When surface dissociation of OH* to H* + O* on Rh(111) precovered by oxygen (9.9 atoms nm⁻²) (1.01 nm² cell) is calculated with optB88-vdW//rev-vdW-DF2 (remark: not checked against measurements; the layer rearranges into a higher form than its reference, and a lower one may exist; the search may have missed a lower arrangement of the layer), the reaction energy (each species adsorbed separately) is 0.61 eV.